Simulation summary

formula & symmetry & theory & B$_0$ [GPa] \\
\hline
ThAu2Al2 & P4/nmm & PET-OMat-S (machine-learned potential) & 113 \\